Computed values

According to hybrid DFT (HSE06), a Si atom (bonded to 4 Si at 2.33 to 2.38 Å; 2.9 Å into the Si from the interface) in a stack of SiO2 on Si(110) (remark: one small model of the interface) has a Si IAO charge (ground state) of -0.05 e.